Simulation summary

Compound  Space group  Case  Functional  Result
trigonal TiSiC₂  P3m1, No. 156  -  DFT-PBE  hole conductivity effective mass (directional harmonic mean) 0.689 m_e; Hill shear modulus 82.13 GPa; VRH Young's modulus 214.1 GPa; stiffness matrix element C11 334.4 GPa; stiffness matrix element C12 103.3 GPa
orthorhombic TiNbO₄  Cmmm, No. 65  -3% biaxial strain parallel to (100), zero out-of-plane strain  DFT-PBEsol  average nearest-neighbor distance 1.930 Å; shortest Ti nearest-neighbour distance 1.898 Å; largest Ti–ligand distance in the first coordination shell 1.949 Å